Simulation summary

compound	symmetry	functional	result
Hf3TiSe8	R-3m	r2SCAN+rVV10	mn* parallel to the (001) plane 0.46 mₑ; electron mass parallel to the c-axis 1.4 mₑ
CaLa3VO8	Cmcm	DFT (r2SCAN)	electron effective mass along the a axis 2.6 mₑ; electron mass parallel to the c-axis 6.3 mₑ
SrZn3(CO3)4	R32	DFT (r2SCAN)	mn* parallel to the (001) plane 0.82 mₑ; electron mass parallel to the c-axis 2.1 mₑ
InICl2	P-1	r2SCAN+rVV10	electron mass in a direction 11° away from the perpendicular to the b–c plane 0.85 mₑ; conduction-band effective mass at 10° from the c axis 2.7 mₑ; effective electron mass at 14° to the b* axis 8.1 mₑ
ytterbium orthoaluminate	Pnma	DFT (r2SCAN)	me*[010] 14 mₑ; electron mass parallel to the c-axis 25 mₑ; electron effective mass along the a axis 26 mₑ
As2Te2O9	Cc	DFT (r2SCAN)	effective mass of electrons at an angle of 19° to the crystallographic a axis 0.67 mₑ; me*[010] 0.83 mₑ; electron effective mass at 19° from the normal to the ab plane 2.0 mₑ
Rb3KTl2F6	C2/m	DFT (r2SCAN)	electron effective mass at 4° from the normal to the ab plane 0.48 mₑ; effective mass of electrons at an angle of 4° to the crystallographic a axis 0.71 mₑ; me*[010] 0.72 mₑ
Ba2LaNbO6	P21/c	DFT (r2SCAN)	me*[010] 0.60 mₑ; effective mass of electrons at an angle of 5° to the crystallographic a axis 0.67 mₑ; electron effective mass at 5° from the normal to the ab plane 4.2 mₑ
C6H8Br2O2S	P-1	r2SCAN+rVV10	electron effective mass along the a axis 0.37 mₑ; electron effective mass at 25° from [1−1−1] 17 mₑ; electron effective mass at 6° from [01−1] 25 mₑ
Na2InVBr6	P1	r2SCAN+U+rVV10	electron effective mass at 12° from [1−11] 1.4 mₑ; electron effective mass at 5° from [1−1−1] 3.8 mₑ; electron effective mass at 8° from [11−1] 16 mₑ
GeP7	P21/c	DFT (r2SCAN)	effective mass of electrons at an angle of 5° to the crystallographic a axis 0.64 mₑ; me*[010] 0.66 mₑ; electron effective mass at 5° from the normal to the ab plane 1.0 mₑ
NaLi2Np3Se6	C2/m	DFT (r2SCAN)	me*[010] 0.33 mₑ; electron effective mass at 19° from the normal to the ab plane 0.47 mₑ; effective mass of electrons at an angle of 19° to the crystallographic a axis 0.73 mₑ
CuFeCl4	P-42c	r2SCAN+U+rVV10	mn* parallel to the (001) plane 19 mₑ; electron mass parallel to the c-axis 6.2 mₑ
RbYbO2	R-3m	DFT (r2SCAN)	mn* parallel to the (001) plane 10 mₑ; electron mass parallel to the c-axis 44 mₑ
AgAsOF4	P21/c	DFT (r2SCAN)	me*[010] 0.49 mₑ; electron effective mass at 11° from [101] 0.51 mₑ; effective mass of electrons at an angle of 21° to the crystallographic a axis 0.53 mₑ
Rb2Cu2GeCl6	C2/m	r2SCAN+rVV10	electron mass in a direction 15° away from the perpendicular to the b–c plane 0.58 mₑ; effective electron mass m*e (⊥ to that direction) 0.36 mₑ
CaZn2F6	P-31m	DFT (r2SCAN)	mn* parallel to the (001) plane 0.53 mₑ; electron mass parallel to the c-axis 0.59 mₑ
Cs3Tm11Te18	C2/m	r2SCAN+rVV10	me*[010] 0.19 mₑ; electron effective mass along the a axis 1.0 mₑ; electron effective mass perpendicular to the ab plane 8.3 mₑ
RaMg2H6	P4/mmm	DFT (r2SCAN)	mn* parallel to the (001) plane 0.37 mₑ; electron mass parallel to the c-axis 0.50 mₑ
C6H8N2O2	P21/c	r2SCAN+rVV10	electron effective mass at 3° from the normal to the ab plane 2.4 mₑ; me*[010] 3.6 mₑ; effective mass of electrons at an angle of 3° to the crystallographic a axis 7.3 mₑ
KCmMo2O8	I-4	DFT (r2SCAN)	mn* parallel to the (001) plane 1.4 mₑ; electron mass parallel to the c-axis 12 mₑ
FeInGaO4	Imma	r2SCAN+U	electron effective mass along the a axis 0.27 mₑ; electron mass parallel to the c-axis 0.29 mₑ; me*[010] 0.30 mₑ
LiVO2F2	P21/c	DFT (r2SCAN)	me*[010] 1.6 mₑ; conduction-band effective mass at 2° from the c axis 14 mₑ; electron mass in a direction 2° away from the perpendicular to the b–c plane 23 mₑ
Rb4BiNp3Te8	R-3m	r2SCAN+rVV10	mn* parallel to the (001) plane 0.57 mₑ; electron mass parallel to the c-axis 1.0 mₑ
Ba4Pd3ThO12	R-3m	DFT (r2SCAN)	mn* parallel to the (001) plane 7.7 mₑ; electron mass parallel to the c-axis 11 mₑ
K3FeO3	C2/m	r2SCAN+U	electron mass in a direction 3° away from the perpendicular to the b–c plane 0.83 mₑ; conduction-band effective mass at 3° from the c axis 0.97 mₑ; me*[010] 1.1 mₑ
C4H4CuIN2S	P-1	r2SCAN+rVV10	effective mass of electrons at an angle of 3° to the crystallographic a axis 2.4 mₑ; effective electron mass at 20° to the b* axis 13 mₑ; electron effective mass at 7° from the normal to the ab plane 44 mₑ
Cu5Zn4Te3O18	C2/c	DFT (r2SCAN)	me*[010] 7.3 mₑ; effective mass of electrons at an angle of 18° to the crystallographic a axis 44 mₑ
K2Li14Zr3O14	Immm	DFT (r2SCAN)	me*[010] 0.77 mₑ; electron mass parallel to the c-axis 1.1 mₑ; electron effective mass along the a axis 1.7 mₑ
TlAgMnI4	I-4	r2SCAN+U+rVV10	mn* parallel to the (001) plane 1.1 mₑ; electron mass parallel to the c-axis 1.2 mₑ
C16H14ClNO3S	P1	r2SCAN+rVV10	effective mass of electrons at an angle of 2° to the crystallographic a axis 2.8 mₑ; electron mass parallel to the c-axis 18 mₑ
FeIn2TiO6	P1	r2SCAN+U	effective mass of electrons at an angle of 14° to the crystallographic a axis 0.38 mₑ; electron effective mass at 17° from [110] 0.39 mₑ; electron effective mass at 5° from the normal to the ab plane 0.54 mₑ